DFT results

Formula  Space group  Functional  Result
LiO$_8$Ta$_3$  C2/c  GW (G0W0@r2SCAN)  theoretical E$_g$^dir 5.45 eV; quasiparticle weight at the valence band maximum 0.76; Z(CBM) 0.81; theoretical E$_g$ (with SOC) 5.31 eV; theoretical E$_g$^dir (with SOC) 5.42 eV
Cd$_2$Cs$_3$F$_9$Mn  P$\bar{3}$m1  HSE06  theoretical E$_g$^dir 4.05 eV
Ba$_2$CuO$_6$Re  R$\bar{3}$m  r²SCAN  theoretical E$_g$^dir 0.84 eV; theoretical E$_g$ (with SOC) 0.73 eV
Ca3Zn(SeO3)4  I41/a  HSE06  theoretical E$_g$^dir 5.80 eV; theoretical E$_g$ (with SOC) 5.79 eV